{"formula": "Pt2Mo-type VNi2", "sg": "Immm", "case": "(001) surface, 11.3 Å film", "xc": "r2SCAN+rVV10", "near-Fermi-level density of states (DOS, window half-width ≈ 0.2 eV) [states/eV per atom]": 1.157}
{"formula": "LaB₆", "sg": "Pm3̄m, No. 221", "case": "(111)-oriented surface, slab thickness = 9.5 Å", "xc": "r2SCAN+rVV10", "WF [eV]": 4.1, "lab value": "work function = 2.9 eV (single crystal, (111) face, thermionic and retarding methods)"}
{"formula": "TaWCN", "sg": "Pmm2, No. 25", "xc": "PET-OMAD-S (machine-learned potential)", "G_Hill [GPa]": 214.1, "E_VRH [GPa]": 531.4, "νH": 0.241}
{"formula": "cubic SrTiO3", "sg": "Pm-3m", "case": "Ba substituting for Sr, 1 in 8", "xc": "DFT-PBEsol", "cell length a [Å]": 3.907, "average nearest-neighbor distance at the 12-coordinate dopant site [Å]": 2.800, "relative variation of the volume per atom [%]": 0.894}
{"formula": "VW₃Ge₂Si₆", "sg": "C2/m, No. 12", "xc": "PET-OMAD-S (machine-learned potential)", "remark": "without LO-TO splitting", "highest-frequency Γ mode without LO–TO splitting [cm^-1]": 398}
{"formula": "Cu3Au-type TiZn₃", "case": "(111)-oriented surface, slab thickness = 8.9 Å", "xc": "WC", "near-Fermi-level density of states (DOS, window half-width ≈ 0.2 eV) [states/eV per atom]": 0.847}
{"formula": "TaWSi4", "sg": "Cmmm", "case": "(100) surface, 4.6 Å film", "xc": "DFT-PBEsol", "surface formation energy [J m⁻²]": 2.4}
{"formula": "Fe₂Mn", "sg": "P3̄m1, No. 164", "xc": "DFT-PBEsol", "remark": "not the ground state", "cell length a [Å]": 2.424, "unit-cell edge length c [Å]": 5.961, "D_calc [g/cm3]": 9.120, "mean NN distance [Å]": 2.423, "shortest interatomic distance d_min [Å]": 2.423}
{"formula": "fluorite-type LaH₂", "case": "(110)-oriented surface, slab thickness = 4.0 Å", "xc": "revPBE+D3(BJ)", "near-Fermi-level density of states (DOS, window half-width ≈ 0.2 eV) [states/eV per atom]": 0.436}
{"formula": "sinoite (Si₂N₂O)", "case": "(110)-oriented surface, slab thickness = 18.9 Å", "xc": "PBE+D2", "remark": "doubtful: it includes the strain energy of another functional's geometry", "surface formation energy [J m⁻²]": 2.0}
{"formula": "Ca₂PtZn", "sg": "Amm2, No. 38", "case": "(010)-oriented surface, slab thickness = 6.3 Å", "xc": "PET-OMat-S (machine-learned potential)", "surface formation energy [J m⁻²]": 0.7}
{"formula": "ordered InTe₀.₅Se₀.₅", "sg": "R3m, No. 160", "case": "free-standing 2D crystal, 1-layer", "xc": "PBEsol+D3(BJ)", "remark": "doubtful", "ionization potential (IP) [eV]": 4.9}
{"formula": "Mg₂Sn₃O₈", "sg": "C2/m, No. 12", "case": "(100)-oriented surface, slab thickness = 9.9 Å", "xc": "PBE+D3(BJ)", "remark": "doubtful: it includes the strain energy of another functional's geometry", "surface formation energy [J m⁻²]": 0.9}
{"formula": "In₃GaN₃As", "sg": "Cm, No. 8", "xc": "DFT-PBEsol", "mean In–neighbor distance (2 nearest neighbors) [Å]": 2.176, "mean Ga–neighbor distance (2 nearest neighbors) [Å]": 2.039}
{"formula": "SrCu₂S₂", "sg": "I4/mmm, No. 139", "case": "(100)-oriented surface, slab thickness = 11.2 Å", "xc": "r2SCAN0", "calculated lowest direct bandgap [eV]": 1.850}
{"formula": "GaAlSe₃", "sg": "Cm, No. 8", "case": "(010)-oriented surface, slab thickness = 3.8 Å", "xc": "DFT-PBEsol", "mean NN distance [Å]": 2.362, "distance between the top and bottom atomic planes of the slab [Å]": 3.700, "shortest interatomic distance d_min [Å]": 2.323}